Calculated properties

Task: estimate the HSEsol result for a (11-20)-cut slab of KYbS$_{2}$ (potassium ytterbium sulfide) (approximately 8 Å thick, with Cs on the outermost K sites) (remark: 4f levels left out).
Answer: theoretical smallest direct gap 3.257 eV

Task: estimate the HSE06 result for substitutional Fe on the Mn site (Fe$_{\mathrm{Mn}}$) in φ-Mn$_{3}$Al$_{10}$ (1/6 substitution).
Answer: density of states within about 0.4 eV of the Fermi level 0.292 states/eV per atom, spin polarisation near the Fermi level -8.16 %, net spin moment of the cell 12.92 μB and largest spin moment on one atom 2.966 μB

Task: estimate the HSE06 result for the (0001) surface of Ag-Cu compound Ag$_{8}$Cu (#162) (20.8 Å thin film) (remark: doubtful: it includes the strain energy of another functional's geometry).
Answer: surface energy 0.8 J/m²

Task: estimate the rVV10 result for molybdenum(IV) bromide (#12).
Answer: formation energy -0.8 eV per atom
When MoBr4 (phase not stated) is measured, the formation enthalpy is -76.8 kcal/mol (298 K).